Computed values

compound, symmetry, system, method, remark, result
Ag₃TeSe₄, No. 31, "(110) surface plane, 11.0 Å film", DFT-HSE06, doubtful: it includes the strain energy of another functional's geometry, surface energy σ 0.04 J/m²
Ta₂SnSe₄, No. 44, "(100) surface plane, 8.5 Å film", HISS, -, calculated VBM–CBM gap 0.00 eV
AuGaTe₂, No. 1, "neutral Te monovacancy (site 4 of 4), 32-atom cell", r²SCAN+D3(BJ), -, calculated largest eigenvalue gap in the neighborhood of the Fermi level 0.644 eV; calculated E_LUMO − E_HOMO 0.644 eV
HfVSe₃Te, No. 8, "two-dimensional (2D) nanosheet, 1 layer", HISS, -, magnetic moment 0.28 μB/atom